Computed values

We ran PBE on HfV4C2N3 in R3m (at 8 GPa) and found that its density of states within about 0.2 eV of the Fermi energy is 0.638 states/eV per atom.
When Ni3Fe in R-3m (+2% biaxial strain in the (0001) plane, other dimensions held) is calculated with PBEsol, the density of states within about 0.2 eV of the Fermi energy is 1.247 states/eV per atom, the average v_F is 2.608 10⁵ m/s, the spin polarisation in the vicinity of the Fermi level is -70.67 %, the largest local spin magnetic moment μ_spin is 2.524 Bohr magnetons, the E_strain is 12.82 meV/atom and the average of the two in-plane principal stresses (tension taken as positive) is 9.530 GPa. As measured, unstrained Ni3Fe (Cu3Au type (L1_2), Pm-3m) has an ordered moment of 2.97 μB (for Fe, 298 K, neutron diffraction and magnetization).
When MnRu₃ in P2/m, no. 10 (lattice parameters set to MnFe₃ values) is calculated with PBEsol, the density of states within about 0.2 eV of the Fermi energy is 1.112 states/eV per atom, the average v_F is 3.241 10⁵ m/s, the spin polarisation in the vicinity of the Fermi level is 22.45 % and the largest local spin magnetic moment μ_spin is 1.718 Bohr magnetons.
We ran PBE on lonsdaleite (C) in P63/mmc (-1% biaxial strain in the (0001) plane) (remark: without LO-TO splitting) and found that its maximum zone-center phonon frequency (no LO-TO splitting) is 1332 cm-1. Experimentally, unstrained C (diamond, Fd-3m) has a highest zone-centre phonon of 1332 cm⁻¹ (single crystal, Raman).
We ran r²SCAN on Ru2ClBr5 in Amm2 and found that its density of states within about 0.2 eV of the Fermi energy is 0.703 states/eV per atom.
When ScAuZr₂O₆ in I4̄2m, no. 121 is calculated with SevenNet-l3i5 (machine-learned potential), the lowest optical-branch frequency at the BZ center (negative for an imaginary mode) is -223.9 cm-1.
When Cd₂ZnTe₃ in P3m1, no. 156 is calculated with PBE, the volume per atom is 34.0 Å^3/atom.
When LaScBiAlO₆ in R3, no. 146 is calculated with PBE, the lattice constant a is 5.773 Å, the c is 13.92 Å, the ρ_calc is 6.397 g/cm^3, the mean nearest-neighbour (NN) spacing is 2.051 Å, the shortest La–neighbor distance in the first coordination shell is 2.331 Å and the longest La–neighbour distance in the first coordination sphere is 2.331 Å.
We ran HSE06 on Nb₂WTiO₈ in Pm, no. 6 and found that its calculated band gap is 0.00 eV.
We ran PBEsol on ZrNbCN in P3m1 and found that its density of states within about 0.2 eV of the Fermi energy is 0.201 states/eV per atom and its average v_F is 4.850 10⁵ m/s.
We ran PBEsol on a 2D slab of nickel bromide (NiBr₂) (uniaxially strained in-plane by -2%, normal to a shortest lattice vector) and found that its IP is 5.66 eV.
When PdPtNi2O4 in C2/m is calculated with MACE-MPA-0 (machine-learned potential), the volume per atom is 11.2 Å^3/atom.
We ran PBE on FeIrNi2 in Fm-3m (remark: doubtful) and found that its density of states within about 0.2 eV of the Fermi energy is 1.457 states/eV per atom and its average v_F is 2.970 10⁵ m/s.
We ran PBEsol on AgAuCuBi in P3m1, no. 156 (lattice parameters set to AgAuCuSn values) and found that its density of states within about 0.2 eV of the Fermi energy is 0.317 states/eV per atom.
When In₈P₇Sb in Cm, no. 8 is calculated with GFN1-xTB (tight binding) (remark: without LO-TO splitting), the maximum zone-center phonon frequency (no LO-TO splitting) is 344 cm-1.
We ran PBEsol on MnHg2Pb2 in Fmmm and found that its density of states within about 0.2 eV of the Fermi energy is 0.616 states/eV per atom, its spin polarisation in the vicinity of the Fermi level is -12.32 % and its largest local spin magnetic moment μ_spin is 2.826 Bohr magnetons.